First-principles data

PBEsol gives MgCd2ZnO4 (P3m1) a lattice constant a of 3.396 Å, a lattice constant c of 11.21 Å, a density of 5.612 g/cm³ and a mean distance to the nearest neighbour of 2.042 Å.

r2SCAN gives triclinic TaNbV₂O₈ (P1̄, No. 2) (no spin) (remark: doubtful: it includes the strain energy of another functional's geometry) an energy relative to the ferromagnetic start of 932.9 meV per V atom.

PBEsol predicts that GaAlP2 (P-4m2) (+3% uniaxial strain along [100], other dimensions held) has an energy relative to the unstrained cell of 8.316 meV/atom and a uniaxial stress, positive in tension of 4.446 GPa.

r2SCAN predicts that tetragonal Ruddlesden-Popper Sr₃Hf₂O₇ (+1.6% biaxial strain in the (001) plane) (remark: doubtful) has an energy relative to the unstrained cell of 7.309 meV/atom.

PBEsol predicts that orthorhombic GeSi₂O₆ (C222, No. 21) (+2% biaxial strain in the (100) plane) (remark: doubtful) has an energy relative to the unstrained cell of 5.722 meV/atom.

PBEsol+D3(BJ) gives monoclinic La₄O₃S₃ (P2/m, No. 10) (at 1.5 GPa) an electron effective mass of 0.77 m_e.

PBEsol gives rock-salt ZrN (Fm-3m) (+2% uniaxial strain along [111]) a density of states within about 0.2 eV of the Fermi level of 0.327 states/eV per atom, a mean Fermi velocity of 10.12 10⁵ m/s, an energy relative to the unstrained cell of 4.802 meV/atom and a uniaxial stress, positive in tension of 6.557 GPa.

r2SCAN gives trigonal Ga₄TeSe₂S (P3m1, No. 156) (remark: doubtful: it includes the strain energy of another functional's geometry) a formation energy of -0.60 eV/atom.

PBE+D3(BJ) predicts that monoclinic ZrCl₄ (P2/c, No. 13) (+1.5% biaxial strain in the (010) plane) has a computed smallest direct gap of 3.612 eV.

r2SCAN+D3(BJ) gives rhombohedral AuInNI (R3m, No. 160) a density of states within about 0.2 eV of the Fermi level of 0.242 states/eV per atom and a mean Fermi velocity of 2.578 10⁵ m/s.

PBE gives orthorhombic Pb₂ZrTiO₆ (Pmm2, No. 25) (-0.5% biaxial strain in the (001) plane) a volume of 14.5 Å³/atom.

PBEsol gives Ni6SbTe2 (I4mm) (+3.38% shear strain between [001] and [100]) a computed band gap of 0.00 eV.